Calculated properties

diamond cubic silicon (Fd-3m), Se_Si–Pt_Si, charge +1, spin 1/2, about C1 symmetry, nucleus: Pt with 3 Si at 2.32 to 2.34 Å and 1 Se at 2.52 Å, part of the defect and with the most spin
functional: PBEsol on HSE06 geometries
remark: transition-metal guests' couplings missed their lab check; sensitive to the k-mesh; rough, as it's sensitive to the k-mesh; the orbital term is left out, and may be large
axial ¹⁹⁵Pt hyperfine coupling b (A∥ = a + 2b): 137 MHz